DFT results

Crystal	Functional	Result
sulfur replacing germanium at site 4 (surrounded by 1 Ti and 4 Ge) in atomic plane 2 of sample 2 of an amorphous Ti₀.₅₀Ge₀.₅₀ contact on germanium	r2SCAN (VASP, relaxed)	segregation energy from the bulk -1.56 eV; shift of the electron barrier -0.298 eV; volume added by the dopant -1.70 Å³
S hopping along Si¹⁺-O-Si³⁺ at a Si(110)/SiO2 interface, model C (across 27: Si-O-Si 143°) at +5.0% strain	PET-MAD (a learned potential)	energy change in the hop 0.426 eV; migration barrier 1.73 eV
As substituting for Si in plane 5 (site 1, 4 Si neighbors) at the a-Ti₀.₅₀Si₀.₅₀/Si interface, sample 23	r2SCAN (VASP, relaxed)	segregation energy from the bulk -0.286 eV; shift of the electron barrier -0.876 eV; volume added by the dopant 1.82 Å³
oxygen adsorbed on Pd(111) after dosing 30 L O₂ at 200 K	the mean of r2SCAN and BEEF-vdW	adsorption energy of the last O atoms -1.39 eV; mean O adsorption energy -1.38 eV
S for Si in the film (site 12, with 4 Ti and 4 Si as neighbours) at a contact of amorphous Ti0.33Si0.67 on Si, sample 1	a tunnelling model on HSE06+SOC	log10 of the contact resistivity in Ω cm² -8.82
B for Si in plane 5 (site 8, with 4 Si as neighbours) at a contact of amorphous Ti0.50Si0.50 on Si, wide sample 1	DFT (r2SCAN)	volume added by the dopant -10.2 Å³; energy left once the dopant is taken out 0.00064 eV; volume change left once the dopant is taken out, in size 0.024 Å³
a (10-12) grain boundary in Ru with C in hole 2 and S for its tight atom	LDA (SIESTA, unrelaxed, minimal basis)	specific resistance 0.5966 fΩ m²
Al substituting for Si in plane 2 (site 3, 4 Si neighbors) at the a-Ni₀.₅₀Si₀.₅₀/Si interface, sample 4	a tunnelling model on r2SCAN (VASP, relaxed)	log10 of the contact resistivity in Ω cm² -9.32
oxygen adlayer on Sc(0001)	BEEF-vdW (Quantum ESPRESSO)	O adsorption energy at 1/4 ML -6.30 eV; change in work function at 1/4 ML 0.18 eV
insertion of CHF into the H₃C–SiH₂CH₃ bond	CCSD(T) at the basis limit	insertion barrier 20.42 kJ/mol; reaction energy -327.58 kJ/mol; singlet-triplet gap of the attacker 66.52 kJ/mol
Ga for Ge in plane 1 (site 4, with 2 Ti, 1 Ge and 2 Si as neighbours) at a contact of amorphous Ti0.33(Si,Ge)0.67 on Si0.5Ge0.5, sample 4	HSE06+SOC	segregation energy from the bulk -0.539 eV; shift of the electron barrier 0.117 eV
Se substituting for Si in plane 2 (site 2, 4 Si neighbors) at the a-Ni₀.₅₀Si₀.₅₀/Si interface, sample 4	r2SCAN (VASP, relaxed)	segregation energy from the bulk -1.44 eV; shift of the electron barrier -0.551 eV; volume added by the dopant 6.43 Å³